We ran PET-OMAD-S (machine-learned potential) on trigonal Cu2TiP2 (P-3m1) and found that its volume per atom is 13.9 Å^3/atom.
We ran vdW-DF3-opt1 on trigonal PdNiAgIn2 (P3m1) and found that its volume per atom is 17.9 Å^3/atom.